DFT results

rock salt Al0.67Sc0.33N with Zn on 2.08% of the cation sites and Hf on 2.08% of the cation sites, stress-free, one quasi-random Al30Sc16HfZnN48 cell by PBEsol (remark: the same calculation in HSE06 missed its lab check) => computed band gap (counting any defect levels) 1.18 eV
aqueous [WO2(C6H5O3)(OH)2]⁻, octahedral, singlet, ligand bound by 1 carbonyl O and 1 phenolic O; ligand, in any protonation state: maltolate by B3LYP-D4/C-PCM with 12 explicit outer waters => mean bond length from W to the ligand's phenolic O 2.196 Å, mean bond length from W to the ligand's carbonyl O 2.236 Å, mean bond length from W to oxo 1.753 Å, mean bond length from W to hydroxide 1.970 Å, number of hydrogen bonds donated to the outer waters 1, number of hydrogen bonds accepted from the outer waters 7